{"formula": "rhombohedral LaScY2O6", "sg": "R3", "xc": "DFT-PBE", "Debye temperature from elastic constants [K]": 445.9}
{"formula": "monoclinic Ga2Al2As3Sb", "sg": "Pm", "xc": "MACE-MPA-0 (machine-learned potential)", "Debye temperature from elastic constants [K]": 295.3}
{"formula": "monoclinic Ga2AlBAs4", "sg": "Cm", "xc": "MACE-MPA-0 (machine-learned potential)", "Debye temperature from elastic constants [K]": 329.9}
{"formula": "trigonal ordered In0.5Al0.5N", "sg": "P3m1", "xc": "DFT-PBEsol", "Debye temperature from elastic constants [K]": 528.7}